Computed values

reaction of the HF₂⁻ anion with Si(OH)₃–N(CH₃)₂ (model compound for SiCN) that cleaves the Si–N linkage in water, 3 additional explicit H₂O, etchant at 1 mol L⁻¹, associative reaction path by PBE0-D3(BJ)/SMD//B3LYP-D4 (remark: this method missed its lab check; the change with temperature is unreliable; ωB97M-V's Si-N barriers are far below those from measured etch rates) → log₁₀(k_TST/s⁻¹) per bond (80 °C, [etchant] = 1 M) 7.7
Ga in place of one Si atom in the top plane of the Ni/Si-terminated NiSi(111) surface, axes b < a < c by RPBE on rescaled rev-vdW-DF2 geometries (remark: the same calculation in rev-vdW-DF2 missed its lab check on pure metals) → substitutional impurity formation energy (μ_Ga set by gaseous GaH₃ minus 3/2 H₂, μ_Si by bulk solid Si) -1.29 eV, energy of the impurity at this site relative to the same kind of site 4.9 Å deep (negative means more stable here) -0.39 eV
single Ta atom on freestanding pristine monolayer 1H-MoS₂ by r²SCAN+rVV10 (remark: not checked against measurements; a trap on the path costs more to leave) → Eb for penetration through the sheet, from the landing site 1.88 eV
Si (space group Fd3̄m, No. 227), O_Si at the (111) intrinsic stacking fault, charge state 0, relative to its bulk site by HSE06 on r²SCAN geometries (VASP) (remark: not checked against measurements) → E_seg (hexagonal stacking, 0.4 Å from the fault midplane) -0.033 eV, E_seg (hexagonal stacking, 2.8 Å from the fault midplane) 0.023 eV